Computed values

Compound; Symmetry; Case; Functional; Remark; E_f [eV atom⁻¹]; experiment
Ga2PSb; Pmn2_1; -; vdW-DF2; -; -0.2; -
Ir4P5N3; P1; -; TPSS; doubtful: it includes the strain energy of another functional's geometry; -0.1; -
Nb3C2; R-3c; -; GGA-PBEsol; -; -0.6; -
BiCa8SbTe4Br2; C222; -; GGA-PBEsol; -; -1.5; -
CdBe2Se3; Fdd2; -; HSE; -; -0.8; -
GaMg2; P-62m; -; PET-OMAD-S (machine-learned potential); -; -0.1; GaMg2 (P-62c): formation enthalpy -0.12126 eV/atom (referred to solid Mg and solid Ga)
Al3NiLu2LaGe2; Amm2; -; r²SCAN; -; -0.7; -
Zr3TiSe2Te6; P2/m; sheet, 1 layer; rev-vdW-DF2; -; -0.9; -
Ga3Mg; Pm-3m; -; PET-OMAD-S (machine-learned potential); -; -0.1; -
Y3Rh2Au3; P-62m; -; r²SCAN; -; -0.9; -
LiRbBr2; Immm; -; DFT-LDA; -; -1.9; -
Nb3TiCN3; R3m; -; optB88-vdW; doubtful: it includes the strain energy of another functional's geometry; -1.3; -
AuRbS2; P4/mbm; -; HSE; -; -0.6; -
MnCrTi2O8; Cm; -; GGA-PBEsol; -; -2.4; -
Rb2KCs3S6; Imm2; -; PBEsol+D3(BJ); -; -1.3; -
TaSn2Se6; R-3; -; HSE06+D3(BJ); doubtful: it includes the strain energy of another functional's geometry; -0.5; -
BiGaSn5In; P4/mmm; -; GAM; doubtful: it includes the strain energy of another functional's geometry; 0.0; -
HfZrS2Se2; Cm; -; r2SCAN+D3(BJ); -; -1.7; -
Ga2Sr2Ge; C2/m; -; optPBE-vdW; doubtful: it includes the strain energy of another functional's geometry; -0.5; -
Al2SnI2Br4; P1; -; PET-OMAD-S+D3(BJ) (machine-learned potential); -; -1.0; -
Ga3AuLa3Ge2; P-62m; -; r2SCAN+D3(BJ)-ATM+SOC; doubtful: it includes the strain energy of another functional's geometry; -0.8; -
Sn2Pb3Cd5Se4Te6; C2; -; GGA-PBEsol; -; -0.3; -
MnS5F; P1; -; rVV10; -; -0.6; -
Sn2Ba2S3O3; Fmmm; -; SevenNet-l3i5 (machine-learned potential); -; -1.4; -